Calculated properties

We ran ωB97X-D3(BJ) on the transition state of the gas-phase oxygen transfer Rh(hfac)(CO) + N2O → RhO(hfac)(CO) + N2 (triplet path; hfac: hexafluoroacetylacetonate) and found that its length of the N-O bond being cleaved is 1.33 Å, its N-O Mayer bond order (breaking bond) is 1.09, its d(Rh–O) of the forming bond is 2.12 Å and its Mayer bond order of the forming Rh-O bond is 0.58.